Computed values

LDA predicts that TiSi₃O₈ (space group Cmmm) (-2.4% biaxial strain in the (100) plane) has a mh* (harmonic average over directions) of 1.505 m_0. GGA-PBE gives Hf₂NSe (space group Pmm2) (on the lattice of Hf2NS) a mean nearest-neighbour distance of 2.397 Å and an average distance from the Se site to its 6 nearest neighbors of 2.612 Å.